{"formula": "orthorhombic GdLiO2", "sg": "Pnma, no. 62", "case": "at 300 K", "xc": "r2SCAN", "third- to second-order force ratio F_3/F_2 in percent at classical thermal displacements": 17, "Γ_4ph as a percentage of Γ_total for heat-carrying phonons": 11, "wave-like tunneling share of κ_L in percent": 9}
{"formula": "orthorhombic SnMgBa", "sg": "Pnma, no. 62", "case": "at 600 K", "xc": "r2SCAN", "third- to second-order force ratio F_3/F_2 in percent at classical thermal displacements": 27, "Γ_4ph as a percentage of Γ_total for heat-carrying phonons": 17, "wave-like tunneling share of κ_L in percent": 9}
{"formula": "monoclinic SnMgNd2O6", "sg": "P2_1/c, no. 14", "case": "at 300 K", "xc": "r2SCAN", "third- to second-order force ratio F_3/F_2 in percent at classical thermal displacements": 15, "Γ_4ph as a percentage of Γ_total for heat-carrying phonons": 7, "wave-like tunneling share of κ_L in percent": 7}
{"formula": "orthorhombic Ga2MnTeO8", "sg": "Cmmm, no. 65", "case": "at 300 K", "xc": "r²SCAN+U", "third- to second-order force ratio F_3/F_2 in percent at classical thermal displacements": 12, "Γ_4ph as a percentage of Γ_total for heat-carrying phonons": 10, "wave-like tunneling share of κ_L in percent": 1}
{"formula": "tetragonal CrAl2S4", "sg": "I-4, no. 82", "case": "at 300 K", "xc": "r2SCAN", "third- to second-order force ratio F_3/F_2 in percent at classical thermal displacements": 18, "Γ_4ph as a percentage of Γ_total for heat-carrying phonons": 8, "wave-like tunneling share of κ_L in percent": 2}
{"formula": "nickelaustinite CaNiAsO5H", "case": "at 300 K", "xc": "r²SCAN+U", "third- to second-order force ratio F_3/F_2 in percent at classical thermal displacements": 17, "Γ_4ph as a percentage of Γ_total for heat-carrying phonons": 6, "wave-like tunneling share of κ_L in percent": 13}
{"formula": "monoclinic GeSeS", "sg": "P2_1/c, no. 14", "case": "at 600 K", "xc": "r²SCAN+rVV10", "third- to second-order force ratio F_3/F_2 in percent at classical thermal displacements": 24, "Γ_4ph as a percentage of Γ_total for heat-carrying phonons": 19, "wave-like tunneling share of κ_L in percent": 9}
{"formula": "PdGeO4", "sg": "C2/m", "case": "at 300 K", "xc": "r²SCAN+rVV10", "third- to second-order force ratio F_3/F_2 in percent at classical thermal displacements": 12, "Γ_4ph as a percentage of Γ_total for heat-carrying phonons": 3, "wave-like tunneling share of κ_L in percent": 0.00}
{"formula": "CuZn2MnSe4", "sg": "I-42m", "case": "at 300 K", "xc": "r2SCAN", "third- to second-order force ratio F_3/F_2 in percent at classical thermal displacements": 25, "Γ_4ph as a percentage of Γ_total for heat-carrying phonons": 19, "wave-like tunneling share of κ_L in percent": 1}
{"formula": "monoclinic Mg2BiNa3O6", "sg": "C2/m, no. 12", "case": "at 600 K", "xc": "r2SCAN", "third- to second-order force ratio F_3/F_2 in percent at classical thermal displacements": 22, "Γ_4ph as a percentage of Γ_total for heat-carrying phonons": 11, "wave-like tunneling share of κ_L in percent": 16}
{"formula": "Sr2Zr7O16", "sg": "R-3", "case": "at 600 K", "xc": "r2SCAN", "third- to second-order force ratio F_3/F_2 in percent at classical thermal displacements": 19, "Γ_4ph as a percentage of Γ_total for heat-carrying phonons": 8, "wave-like tunneling share of κ_L in percent": 28}
{"formula": "α-MgSO4", "case": "at 300 K", "xc": "r2SCAN", "third- to second-order force ratio F_3/F_2 in percent at classical thermal displacements": 12, "Γ_4ph as a percentage of Γ_total for heat-carrying phonons": 10, "wave-like tunneling share of κ_L in percent": 3}
{"formula": "orthorhombic VMg2N3", "sg": "Cmc2_1, no. 36", "case": "at 300 K", "xc": "r2SCAN", "third- to second-order force ratio F_3/F_2 in percent at classical thermal displacements": 14, "Γ_4ph as a percentage of Γ_total for heat-carrying phonons": 3, "wave-like tunneling share of κ_L in percent": 1}
{"formula": "rhombohedral Cr3AlZn2S8", "sg": "R-3m, no. 166", "case": "at 300 K", "xc": "r2SCAN", "third- to second-order force ratio F_3/F_2 in percent at classical thermal displacements": 16, "Γ_4ph as a percentage of Γ_total for heat-carrying phonons": 4, "wave-like tunneling share of κ_L in percent": 1}
{"formula": "rhombohedral SnZnAs2", "sg": "R3m, no. 160", "case": "at 600 K", "xc": "r²SCAN+rVV10", "third- to second-order force ratio F_3/F_2 in percent at classical thermal displacements": 26, "Γ_4ph as a percentage of Γ_total for heat-carrying phonons": 22, "wave-like tunneling share of κ_L in percent": 1}
{"formula": "orthorhombic PtCaO3", "sg": "Pnma, no. 62", "case": "at 300 K", "xc": "r2SCAN", "third- to second-order force ratio F_3/F_2 in percent at classical thermal displacements": 16, "Γ_4ph as a percentage of Γ_total for heat-carrying phonons": 23, "wave-like tunneling share of κ_L in percent": 9}
{"formula": "orthorhombic IrGd2O6", "sg": "P2_12_12_1, no. 19", "case": "at 300 K", "xc": "r2SCAN", "third- to second-order force ratio F_3/F_2 in percent at classical thermal displacements": 16, "Γ_4ph as a percentage of Γ_total for heat-carrying phonons": 3, "wave-like tunneling share of κ_L in percent": 8}
{"formula": "tetragonal AcYO2Se", "sg": "P4mm, no. 99", "case": "at 300 K", "xc": "r2SCAN", "third- to second-order force ratio F_3/F_2 in percent at classical thermal displacements": 14, "Γ_4ph as a percentage of Γ_total for heat-carrying phonons": 5, "wave-like tunneling share of κ_L in percent": 1}
{"formula": "monoclinic AlTeS3", "sg": "P2_1/c, no. 14", "case": "at 300 K", "xc": "r²SCAN+rVV10", "third- to second-order force ratio F_3/F_2 in percent at classical thermal displacements": 18, "Γ_4ph as a percentage of Γ_total for heat-carrying phonons": 9, "wave-like tunneling share of κ_L in percent": 12}
{"formula": "monoclinic Hf2RbBr9", "sg": "P2/c, no. 13", "case": "at 300 K", "xc": "r²SCAN+rVV10", "third- to second-order force ratio F_3/F_2 in percent at classical thermal displacements": 19, "Γ_4ph as a percentage of Γ_total for heat-carrying phonons": 20, "wave-like tunneling share of κ_L in percent": 36}
{"formula": "cubic SnCr4S8", "sg": "F-43m, no. 216", "case": "at 600 K", "xc": "r2SCAN", "third- to second-order force ratio F_3/F_2 in percent at classical thermal displacements": 24, "Γ_4ph as a percentage of Γ_total for heat-carrying phonons": 9, "wave-like tunneling share of κ_L in percent": 3}
{"formula": "monoclinic V5RbS8", "sg": "Cm, no. 8", "case": "at 300 K", "xc": "r2SCAN", "third- to second-order force ratio F_3/F_2 in percent at classical thermal displacements": 17, "Γ_4ph as a percentage of Γ_total for heat-carrying phonons": 8, "wave-like tunneling share of κ_L in percent": 4}
{"formula": "La2Be2GeO7", "sg": "P-421m", "case": "at 300 K", "xc": "r2SCAN", "third- to second-order force ratio F_3/F_2 in percent at classical thermal displacements": 16, "Γ_4ph as a percentage of Γ_total for heat-carrying phonons": 4, "wave-like tunneling share of κ_L in percent": 6}
{"formula": "monoclinic AlAuTe", "sg": "C2/m, no. 12", "case": "at 600 K", "xc": "r²SCAN+rVV10", "third- to second-order force ratio F_3/F_2 in percent at classical thermal displacements": 28, "Γ_4ph as a percentage of Γ_total for heat-carrying phonons": 16, "wave-like tunneling share of κ_L in percent": 5}